Formula  System  Functional  Remark  Change in the mean binding-energy difference O 1s less In 3d (relative to crystalline In2O3) [eV]  Change in the mean binding-energy difference O 1s less Ga 2p (relative to crystalline β-Ga2O3) [eV]  Change in the mean binding-energy difference O 1s less Zn 2p (relative to crystalline ZnO) [eV]
amorphous InGaZnO4 with a low mass density of 5.53 g cm⁻³  defect-free, melt-quenched sample 1  r²SCAN ΔSCF  such values missed their lab check; a learned potential made the glass  0.02  -0.39  -0.45